Simulation summary

We ran r2SCAN ΔSCF on an O atom (neighbours Ga at 1.83 Å (which has 4 O), Zn at 1.98 Å (5 O), In at 2.04 Å (5 O)) in InGaZnO4 (amorphous) (undefected host, quenched structure no. 3) (remark: not checked against measurements; a learned potential made the glass) and found that its oxygen 1s core-level binding energy minus its mean value in the film without defects is -0.02 eV.
When an O atom (of a hydroxyl; neighbours Ga at 1.88 Å (which has 5 O), In at 2.42 Å (5 O); H at 0.972 Å; 0.97 Å from the defect) at interstitial H (charge -1; as a hydroxyl; nearest metals Ga at 2.4 Å, In at 2.8 Å, In at 2.9 Å, In at 3.1 Å and Ga at 3.1 Å) in amorphous indium gallium zinc oxide with an atomic ratio of In:Ga:Zn = 3:2:1 is calculated with LAK ΔSCF on r2SCAN geometries (remark: a learned potential made the glass; metals trap two of the electrons, and in HSE06 such forms are almost never as stable as charge +1; includes a lasting rearrangement of the glass; without the cell's charged background, about 0.2 eV higher per unit of positive charge), the oxygen 1s core-level binding energy minus its mean value in the film without defects is 1.11 eV.
We ran HSE06 ΔSCF on r2SCAN+rVV10 geometries on an O atom (in C9H17HfN2O3; bonded to 2 O) of the adsorbed product of the step O-Hf(C5H5)(NMe2)2* + O3 → O-Hf(NMe2)2(C5H5O3)* (earlier: HfCp(NMe2)3 binds at O-H and loses NMe2 as HNMe2) on hydroxylated α-cristobalite SiO2(101) (single silanols, 4.9 OH/nm²) (at a coverage of 0.61/nm²) (remark: not checked against measurements; the product may have lower forms; less sure, as electrons probably drifted into a level that the hole pulls down) and found that its core-level O 1s binding-energy shift (relative to O bonded to 2 O in gaseous O3) is -7.29 eV.
When an O atom (bonded to 2 Si at 1.64 to 1.66 Å with an angle of 130°; 2.5 Å from the defect's centre; 0.9 Å into the amorphous SiO2 from the interface) at interstitial H (charge +1; 1.2 Å into the Si from the interface) in a stack of SiO2 on Si(110) is calculated with PBEsol ΔSCF on HSE06 geometries (remark: atoms' shifts narrowly missed their lab check; one small model of the interface; includes a wider rearrangement of the stack), the O 1s binding energy shift relative to the average inside the defect-free amorphous SiO2 is -0.18 eV, the initial-state term of the O 1s XPS chemical shift, measured from the mean peak position within the amorphous SiO2 layer of the model without the defect is 0.91 eV and the ΔBE(O 1s), final-state component, w.r.t. avg. BE inside defect-free a-SiO2 is -1.09 eV.
We ran r2SCAN ΔSCF on an oxygen vacancy defect neighboring nitrogen at the oxygen position in β-Ga2O3 (charge -1, on the O site with 3 Ga at 1.84 to 1.94 Å and the O site with 4 Ga at 1.87 to 2.07 Å, atom: O with 4 Ga at 1.85 to 2.14 Å, 2.7 Å from the defect) (remark: such values missed their lab check) and found that its O 1s core-level shift relative to the same site in the perfect crystal is -0.63 eV, its O 1s core-level binding energy shift relative to the average over O sites in the perfect crystal is -0.53 eV, its initial-state contribution to the O 1s core-level shift relative to the same site in the perfect crystal is -0.60 eV and its screening contribution to the O 1s binding-energy shift with respect to the corresponding site in the pristine crystal is -0.03 eV.
We ran r2SCAN ΔSCF on carbon at the oxygen position in alpha-Al2O3 (R-3c) (charge -2, atom: O with 3 Al at 1.77 to 1.85 Å, 2.1 Å from the defect) (remark: such values missed their lab check) and found that its EB(O 1s) − EB(O 1s, perfect crystal) is -1.74 eV, its initial-state term of ΔEB(O 1s) (defective minus perfect crystal) is -1.88 eV and its ΔEB(O 1s) due to final-state effects (vs. the pristine host) is 0.14 eV.
We ran PBEsol ΔSCF on r2SCAN+rVV10 geometries on an O atom (bonded to C) of intact adsorbed COS on bare Rh(111) slab (at a coverage of 1.01/nm²) (remark: not checked against measurements; at best metastable, as a reacted form is lower) and found that its O 1s XPS chemical shift referenced to O bonded to C in the free COS molecule after addition of the adsorbate-free surface's work function is -2.60 eV.